DFT results

Calculations on the 121Sb Mössbauer spectrum of Au3Bi2Sb2 (C2/m) with r²SCAN+rVV10 yield a Sb isomer shift δ (vs. InSb) of -2.23 mm/s, a Mössbauer quadrupole coupling of antimony of -3.73 mm/s, a Sb-site Vzz of 8.50 ×10²¹ V/m² and an antimony electric field gradient (EFG) asymmetry parameter of 0.17.

With r²SCAN+U+rVV10, we obtain for Cl8FrV2 (C2/m, no. 12) a shortest V–Cl bond length of 2.18 Å and a shortest Fr–Cl bond length of 3.57 Å.

With r²SCAN, we obtain for ScTaIr2 (P4/mmm) a bulk elastic modulus of 207 GPa.

Calculations on SnNbF6 (C2/m) with HSE06 yield a calculated band gap of 2.11 eV.

With r²SCAN+SOC, we obtain for AsLiNa2 (P63/mmc, no. 194) a valence-band spin-splitting energy of 0.00 meV, a valence-band spin-splitting strength αv of 0.00 eV Å, a spin-orbit-induced spin splitting in the conduction band of 0.00 meV and a conduction-band spin-splitting constant α of 0.00 eV Å.

Calculations on CsEuS2 (R-3m, no. 166) with r²SCAN+rVV10 yield a modulus of rigidity of 21.8 GPa, an elastic modulus of 55.3 GPa, a Poisson's ratio of 0.27, a density of 4.78 g/cc, a bulk modulus B of 39.8 GPa and a universal anisotropy index A^U of 0.74.

With r²SCAN, we obtain for Mn4RuTi5 (P4/mmm, no. 123) a reflectance dip wavelength of 480 nm and a reflectivity at the bottom of the spectral dip of 47 %.

With r²SCAN, we obtain for O7SeY3 (C2221, no. 20) an average volume per atom of 13.0 Å³/atom.